{"formula": "La2MoO6", "sg": "I41/acd, No. 142", "case": "P substituting for O (P(O)) (4-fold site), 1/24 substitution", "xc": "DFT-r2SCAN", "unit-cell edge length c [angstrom]": 32.49, "average distance from the dopant site to its 4 nearest neighbors [angstrom]": 2.559, "ΔV/V (per-atom volumes) [%]": 2.267}
{"formula": "TiPdNi4", "sg": "F-43m, No. 216", "case": "neutral Ni vacancy (V(Ni)), cell size N_atoms = 24", "xc": "DFT-HSE06", "near-Fermi-level density of states (DOS, window half-width ≈ 0.4 eV) [states/eV per atom]": 0.380, "spin polarization around the Fermi energy [%]": -18.20, "total spin moment m_s of the cell [μ_B]": 5.967, "highest spin moment of any atom [μ_B]": 0.800}